Computed values

## a single Ag adatom at an A step (with a square microfacet) of Rh(111)
DFT-PBEsol results
relative energy of the lower-edge step site (terrace = 0): -0.695 eV

## lone Bi adatom at a step of Ir(100) whose edge runs along a close-packed row
RPBE results
relative energy of the lower-edge step site (terrace = 0): 0.141 eV

## a single Nb adatom at an A step (with a square microfacet) of Cu(111)
DFT-PBEsol results
remark: the adatom is metastable, as it's lower once it enters or rearranges the surface
relative energy of the lower-edge step site (terrace = 0): -1.167 eV

## lone Cu adatom at a step of Nb(110) whose edge runs along a close-packed row
DFT-PBEsol results
relative energy of the lower-edge step site (terrace = 0): -0.514 eV

## isolated Fe adatom at the A-type step (square microfacet) of Os(0001)
DFT-PBEsol results
relative energy of the lower-edge step site (terrace = 0): -1.182 eV

## individual Pt adatom at the Ru(0001) B-step with triangular microfacets
r²SCAN+rVV10 results
remark: the program warned about an electronic state; the slab's magnetism may be an artefact
relative energy of the lower-edge step site (terrace = 0): -0.796 eV

## isolated W adatom at the A-type step (square microfacet) of Ag(111)
DFT-PBEsol results
remark: the adatom is metastable, as it's lower once it enters or rearranges the surface
relative energy of the lower-edge step site (terrace = 0): -1.054 eV

## a single Mn adatom at a close-packed step of V(110)
r²SCAN+rVV10 results
remark: the program warned about an electronic state; functionals disagree on its spin
relative energy of the lower-edge step site (terrace = 0): -0.321 eV

## individual Ni adatom at the Hf(0001) B-step with triangular microfacets
RPBE results
remark: the program warned about an electronic state
relative energy of the lower-edge step site (terrace = 0): -0.366 eV

## single Ti adatom at a B-type step on Ti(0001)
RPBE results
remark: functionals disagree on its spin
relative energy of the lower-edge step site (terrace = 0): -0.727 eV

## a single Fe adatom at an A step (with a square microfacet) of Co(0001)
RPBE results
relative energy of the lower-edge step site (terrace = 0): -0.567 eV

## isolated Mg adatom at the A-type step (square microfacet) of Pt(111)
DFT-PBEsol results
relative energy of the lower-edge step site (terrace = 0): -0.952 eV

## lone Al adatom at a step of W(110) whose edge runs along a close-packed row
r²SCAN+rVV10 results
remark: the slab's magnetism may be an artefact
relative energy of the lower-edge step site (terrace = 0): -0.767 eV